Calculated properties

CoSi₂ (fluorite, C1), Σ11 (113)[11̄0] symmetric tilt GB, W on Si site (replacing the most tightly squeezed silicon atom, one solute atom for every 0.94 nm²) was studied in r2SCAN (remark: not checked against measurements; the solute relaxes over 1 Å off that site), where its segregation energy from a substitutional site in bulk CoSi2 (negative if bound) equals 0.52 eV.